Calculated properties

Compound, Case, Functional, Remark, "Zn 2p3/2 BE (vs. E_vac of the adsorbate-free surface, one-point calibration to experiment) [eV]"
"hydroxylated wurtzite ZnO(0001), with 5.6 bridging OH per nm²", "surface Zn atom (bonded to 3 O, and to N of the adsorbate; 1.4 Å below the adsorbate-free surface's top heavy atom) beside intact adsorbed pyridine, coverage 0.92 per nm²", r2SCAN ΔSCF on r2SCAN+rVV10 geometries, "the slab has an unscreened polarization field; the slab's own field lowers the top's lines by roughly 0.2 eV against the substrate's; its calibration, in a metal, may not carry over; a bond of the surface opens", 1024.39